First-principles data

rhombohedral Mg4 Se3 Te1 (space group R3m) by diffusion Monte Carlo on cohesion (with LDA's fixed nodes, against r2SCAN+rVV10) => diffusion Monte Carlo correction to the cohesive energy -0.10 eV/atom